DFT results

| compound | symmetry | case | theory | result |
|---|---|---|---|---|
| SrPdFeAs2 | F222 | +0.8% [001] uniaxial strain | DFT (PBEsol) | maximum first-shell Sr–neighbour separation r_max 3.496 Å; average Poisson strain -0.259 % |
| SrCaIrPtSn4 | Amm2 | +1% biaxial strain in the (001) plane | r2SCAN meta-GGA | maximum first-shell Sr–neighbour separation r_max 3.625 Å; lattice strain Δd/d_0 of the (001) planes -0.907 % |
| SrCaNb2O6 | Pmn21 | +2.25% [010] uniaxial strain | r2SCAN meta-GGA | maximum first-shell Sr–neighbour separation r_max 2.773 Å; average Poisson strain -0.715 % |
| SrP3 | C2/m | under an applied pressure of 3 GPa | r2SCAN meta-GGA | maximum first-shell Sr–neighbour separation r_max 3.436 Å; change in cell volume -5.130 % |